First-principles data

With PBE0-D3(BJ)//ωB97X-D3(BJ), we obtain for the fragmentation of an isolated Ru(CO)2(N2) molecule into Ru(CO)2⁻ and N2 upon electron attachment (remark: not checked against measurements) a 0 K thermochemical limit for the reaction of -0.46 eV.

With CCSD(T)//ωB97X-D3(BJ), we obtain for In(OH)⁻ formation by electron attachment to gas-phase InO(OH) with loss of a neutral oxygen atom (remark: not checked against measurements) a 0 K thermochemical limit for the reaction of 2.32 eV.

Calculations on the gas-phase dissociative ionization e⁻ + Ta(OMe)2 → Ta(OMe)⁺ + OCH3 + 2 e⁻ with PBE0-D3(BJ)//ωB97X-D3(BJ) (remark: not checked against measurements; a ground state's spin is unsure) yield a 0 K thermochemical limit for the reaction of 11.60 eV.

With B2GP-PLYP-D3(BJ)//ωB97X-D3(BJ), we obtain for the gas-phase dissociative electron attachment e⁻ + Ge(NHMe)(NEtMe) → Ge(NHMe)⁻ + NEtMe (remark: not checked against measurements; a ground state's spin is unsure) a 0 K thermochemical limit for the reaction of 2.91 eV.